Calculated properties

PtNi₂Cd₄ (R3̄m) by SevenNet-l3i5 (machine-learned potential) → lowest Γ-point phonon frequency excluding acoustic modes (imaginary reported as negative) 62.28 cm^-1
HfZr₄In (P4/mmm) by DFT-PBEsol → lowest Γ-point phonon frequency excluding acoustic modes (imaginary reported as negative) 48.13 cm^-1
WZrSTe3 (P3m1) by rVV10 → lowest Γ-point phonon frequency excluding acoustic modes (imaginary reported as negative) 23.88 cm^-1
Sc4Co2NiZn (R-3m) by DFT-PBEsol → lowest Γ-point phonon frequency excluding acoustic modes (imaginary reported as negative) 100.3 cm^-1
CuGeO₃ (copper metagermanate) (R3c) by MACE-MPA-0 (machine-learned potential) → lowest Γ-point phonon frequency excluding acoustic modes (imaginary reported as negative) 108.0 cm^-1
LiCa₂AgCl₆ (R3) by PET-MAD-S 1.6 (machine-learned potential) → lowest Γ-point phonon frequency excluding acoustic modes (imaginary reported as negative) 56.11 cm^-1
SrMnNiAs₂ (I4̄m2) by DFT-r2SCAN → lowest Γ-point phonon frequency excluding acoustic modes (imaginary reported as negative) 90.40 cm^-1
Cu₂ZnSiSe₂Te₂ (C2) by DFT-r2SCAN → lowest Γ-point phonon frequency excluding acoustic modes (imaginary reported as negative) 60.43 cm^-1